Calculated properties

When an Al vacancy defect in α-alumina in #167 (charge 0, spin 3/2, about C3 symmetry, nucleus: O with 3 Al at 1.87 to 1.94 Å, with the most spin, mean of 3 alike) is calculated with HSE (remark: the ground state is unsure), the spin-up minus spin-down p occupation in the atom's PAW sphere is 0.640 electrons.

We ran rev-vdW-DF2//r2SCAN+rVV10 on the reaction Ru(tmm)(CO)3 → Ru(tmm)(CO)2* + CO* (Ru(tmm)(CO)3 = tricarbonyl(trimethylenemethane)ruthenium) at a full inhibitor layer of HCOOH (bound by HCOOH → CHO2* + ½ H2; 5.6 per nm²), less one molecule per cell, on bare TiN(100) surface (1.78 nm² cell) (remark: not checked against measurements; from a constrained structure, not a true saddle; its electronic state is in doubt; the top may be a constrained point on the way into the layer) and found that its energy of the transition state with respect to the separated reactants is 0.68 eV, its surface reaction barrier starting from the adsorbed state is 1.51 eV and its shift of the transition-state energy by the inhibitor, inhibited less uninhibited surface, each at its best site is 0.97 eV.

We ran r²SCAN on polar orthorhombic (Pca21) Hf0.5Zr0.5O2 with Ti on 6.25% of the cation sites ((111) film at +1% biaxial strain, one quasi-random Hf15Zr15Ti2O64 cell) (remark: not checked against measurements) and found that its a is 5.299 Å, its lattice constant b is 5.047 Å and its c is 5.078 Å.

We ran RPBE//rev-vdW-DF2 on the reaction RhH(CO)₄* + O* → RhH(CO)₃* + CO₂* on the Rh(111) surface (remark: this method puts whole depositions too far uphill; a bond is so stretched that an adsorbate may be little more than its pieces) and found that its ΔE of reaction with adsorbates at infinite separation is -0.70 eV.